| Crystal | Symmetry | Theory | Result |
|---|---|---|---|
| Cd$_3$Hg$_2$S$_4$Te | Imm2, orthorhombic | PET-MAD-S 1.6 (machine-learned potential) | shear modulus (Hill average) 15.00 GPa; Young's modulus (Hill average) 41.11 GPa; Poisson's ratio (Hill average) 0.371; longitudinal speed of sound in a polycrystal 3.482 km/s; transverse speed of sound in a polycrystal 1.578 km/s; elastic Debye temperature 175.7 K |
| Sr2AuAs | R3m | DFT-PBEsol | shear modulus (Hill average) 15.17 GPa; Young's modulus (Hill average) 39.37 GPa; energy relative to the Fm-3m structure 134.4 meV/atom; Poisson's ratio (Hill average) 0.298; longitudinal speed of sound in a polycrystal 2.999 km/s |
| vanadium tantalum carbide VTaC$_2$ | P4mm, tetragonal | PET-OMAD-S (machine-learned potential) | shear modulus (Hill average) 173.7 GPa; Young's modulus (Hill average) 434.9 GPa; elastic constant C11 536.7 GPa; elastic constant C12 231.7 GPa; elastic constant C13 127.3 GPa; elastic constant C33 589.7 GPa |
| SrCaMgPBi | Cmc2$_1$, orthorhombic | PET-MAD-S 1.6 (machine-learned potential) | shear modulus (Hill average) 23.88 GPa; Young's modulus (Hill average) 58.98 GPa; highest zone-centre vibration of the computed cell 299.6 cm⁻¹; Poisson's ratio (Hill average) 0.235; longitudinal speed of sound in a polycrystal 3.941 km/s; transverse speed of sound in a polycrystal 2.320 km/s |
| Rb2CsKAg4Te4 | C2/m | PET-OMAD-S (machine-learned potential) | shear modulus (Hill average) 14.36 GPa; Young's modulus (Hill average) 36.13 GPa; highest zone-centre vibration of the computed cell 150.2 cm⁻¹; energy of mixing from RbKAg2Te2 and RbCsAg2Te2 in the P-3m1 structure 6.177 meV/atom; Poisson's ratio (Hill average) 0.258; longitudinal speed of sound in a polycrystal 2.889 km/s |
| Hf2Pt2TlSb | I-42d | PET-OMAD-S (machine-learned potential) | shear modulus (Hill average) 62.47 GPa; Young's modulus (Hill average) 163.8 GPa; elastic constant C11 213.9 GPa; elastic constant C12 110.7 GPa; elastic constant C13 109.2 GPa; elastic constant C33 216.0 GPa |
| Cu$_2$CdGeS$_2$Te$_2$ | C2, monoclinic | DFT-PBEsol | shear modulus (Hill average) 24.72 GPa; Young's modulus (Hill average) 65.80 GPa; Poisson's ratio (Hill average) 0.331; longitudinal speed of sound in a polycrystal 4.170 km/s; transverse speed of sound in a polycrystal 2.096 km/s; elastic Debye temperature 245.0 K |
| gallium aluminum bismuth antimonide Ga$_2$Al$_2$BiSb$_3$ | C2, monoclinic | PET-MAD-S 1.6 (machine-learned potential) | shear modulus (Hill average) 26.56 GPa; Young's modulus (Hill average) 67.29 GPa; highest zone-centre vibration of the computed cell 311.1 cm⁻¹; energy of mixing from GaAlBi2 and GaAlSb2 in the I-42d structure 3.590 meV/atom; Poisson's ratio (Hill average) 0.267; longitudinal speed of sound in a polycrystal 3.961 km/s |